Calculated properties

tetragonal CdZn2S3 [I-4m2] was studied in PBE0@PBE, where its calculated energy gap equals 3.5 eV.